Computed values

[RPBE ΔSCF on r2SCAN+rVV10 geometries] bare W(110), Al atom (in AlCl; bonded to Cl, and to 4 W of the surface) of reacted AlCl3 (split into AlCl (on W) and 2 × Cl (on W)), coverage 0.88 per nm² (remark: its lab check passed, but had no case like this; its calibration, in a metal, may not carry over; other products may be lower): aluminum 2p3/2 electron binding energy below the Fermi level after calibration against a single experimental peak = 72.52 eV
[DD-PBE0] interstitial N₂ in amorphous InGaZnO_x (In:Ga:Zn = 1:4:1), at a site beside a void where it rests at charge 0 as an N2 molecule, with N bonded to Zn at 2.44 Å, and N bonded to no metal, Fermi level at the conduction band minimum, against N2 gas (remark: a learned potential made the glass; not checked against measurements; without dispersion; one site in one model): defect formation energy E^f[X^q] for q = 0 = 1.08 eV